{"compound": "clean Cu(111)", "system": "reaction Hf(NMe2)4 → C8H23HfN4* + H* (by C-H scission; Hf(NMe2)4 = tetrakis(dimethylamido)hafnium) at a full inhibitor layer of 2,2,6,6-tetramethyl-3,5-heptanedione (enol) (bound by Hthd → C11H19O2* + ½ H2; 1.3 per nm²), 1.48 nm² cell, gas at 10 Pa", "method": "transition-state theory on rev-vdW-DF2//r2SCAN+rVV10", "remark": "not checked against measurements; the inhibitors move aside, over an unknown barrier; with estimated vibrations", "log10 of the first-order rate constant for reaction of the adsorbed species, in s⁻¹, at 250 °C": -0.5}
{"compound": "NiAl (nickel monoaluminide)", "space_group": "Pm-3m", "system": "vacancy-mediated migration of Ge, on Ni's site, paired with a vacancy of Ni", "method": "r2SCAN meta-GGA", "remark": "not checked against measurements; an upper bound; activation energies built on it missed their lab check", "E_m (3D) [eV]": 2.70, "peak energy of the highest impurity–vacancy exchange step, measured from the most strongly bound impurity–vacancy pair [eV]": 1.94}
{"compound": "amorphous InGaZnO4 (a-InGaZnO4)", "system": "O atom (bonded to 3 In and 1 Zn; 3.48 Å from the defect) at interstitial H (charge +1; as a hydroxyl; nearest metals Ga at 2.3 Å, Zn at 2.5 Å, Zn at 2.5 Å, In at 2.6 Å and Zn at 2.7 Å)", "method": "HSE06 on r2SCAN geometries", "remark": "such values missed their lab check; a learned potential made the glass", "¹⁷O NMR quadrupolar coupling parameter C_Q [MHz]": 1.30}
{"compound": "beta-trisilicon tetranitride", "space_group": "P63/m", "system": "H interstitial, net spin 1 μB at charge 0 and 0 μB at charge -1, in a metastable form at charge 0", "method": "HSE06 + one-dimensional multiphonon theory", "remark": "one charge is never the lowest (negative U); such values missed their lab check badly, and real capture can be far faster", "direct multiphonon-emission cross section for conduction-band electron capture at 300 K, q = 0 [cm²]": 4.1e-20, "direct multiphonon-emission cross section for conduction-band electron capture at 150 K, q = 0 [cm²]": 2.4e-20, "direct multiphonon-emission cross section for conduction-band electron capture at 450 K, q = 0 [cm²]": 1.2e-19, "C_n (300 K, direct multiphonon capture, defect charge q = 0 before capture) [cm³/s]": 5.7e-13, "activation energy of the electron capture cross-section near 300 K, charge state 0 [eV]": 0.05}
{"compound": "the gas-phase reaction SiH3OCH3 → SiHOCH3 + H2", "method": "transition-state theory on CCSD(T)//PBE0-D3(BJ) with Lindemann falloff", "remark": "the same calculation in ωB97M-V missed its lab check on main-group rates", "log10 k (s⁻¹) at 300 °C in 100 Pa N2": -11.0}
{"compound": "CaF2", "space_group": "Fm-3m", "system": "P on Ca's site", "method": "r2SCAN with HSE06 band edges", "remark": "an unsure finite-size correction; the host's gap may be too narrow", "E(+3/+1) - E_VBM [eV]": 3.93, "E_CBM - E(+3/+1) [eV]": 5.51}
{"compound": "amorphous SiOCN (hydrogen content 11 at.%, cell composition Si40O40N18C10H14)", "system": "reaction Si-N + HF → Si-F + H-N of one molecule with one Si-N bond, lowest found in a search over such bonds", "method": "rev-vdW-DF2 on r2SCAN+rVV10 geometries", "remark": "barely checked against measurements; the glass is a bond-switching model; probably about 0.2 eV too low, to judge by coupled cluster on molecules; the molecule may have easier ways to react", "transition-state energy relative to the gas-phase molecule and pristine glass [eV]": -0.09}
{"compound": "clean Ru(0001)", "system": "band of the symmetric Ru-O stretch of O bonded to three Ru (2 modes per cell) at the reacting site after the step O2 → O* + O* (O2 dissociates at its O-O bond), 1.0 nm² cell", "method": "rev-vdW-DF2", "remark": "not checked against measurements; the product may have lower forms", "IR intensity per cell with the field normal to the surface [km/mol]": 7.4}
{"compound": "cubic strontium titanium trioxide", "space_group": "Pm-3m", "system": "substitutional As impurity at the O site", "method": "r2SCAN with HSE06 band edges", "remark": "an unsure finite-size correction; the host's gap is unsure; this method missed its lab check", "E(+5/+3) - E_VBM [eV]": 2.06, "E_CBM - E(+5/+3) [eV]": 1.27}
{"compound": "ordered Ga0.125Al0.875N", "space_group": "Cm", "system": "substitutional H impurity at the N site, an ordered alloy, on the 4b site with 3 Al + 1 Ga neighbours at a mean 1.90 Å", "method": "HSE06 hybrid DFT", "r_min(H–Ga), charge state q = +2 [angstrom]": 2.04, "off-center distance of the H dopant, charge state +2 [angstrom]": 0.11, "r_min(H–Al), charge state q = 0 [angstrom]": 1.67, "off-center distance of the H dopant, charge state 0 [angstrom]": 1.13, "r_min(H–Al), charge state q = -1 [angstrom]": 1.72, "off-center distance of the H dopant, charge state -1 [angstrom]": 1.19}
{"compound": "gas-phase dissociative electron attachment e⁻ + SiCpH → SiCp⁻ (rearranged) + H", "method": "r2SCAN-D4//ωB97X-D3(BJ)", "remark": "not checked against measurements; a ground state's spin is unsure", "thermodynamic energy threshold E_thr at 0 K [eV]": 2.36}
{"compound": "gas-phase ion-pair dissociation e⁻ + ZnBrI → ZnI⁺ + Br⁻ + e⁻", "method": "B2GP-PLYP-D3(BJ)//ωB97X-D3(BJ)", "remark": "not checked against measurements", "thermodynamic energy threshold E_thr at 0 K [eV]": 8.78}